Computed values

| Formula | Space group | Functional | Volume dependence of the magnetic moment, ∂ln m/∂ln V | B [GPa] |
|---|---|---|---|---|
| tetragonal strontium molybdate(IV) | P4/mmm | r²SCAN+U | 0.81 | 181 |
| hexagonal Fe6AlGe | P-6m2 | DFT-r2SCAN | 0.83 | 140 |
| tetragonal Sc12PdIn3 | P4/mmm | DFT-r2SCAN | 0.38 | 68.0 |
| CoNi2CuAl4 | R-3m | DFT-r2SCAN | 2.46 | 162 |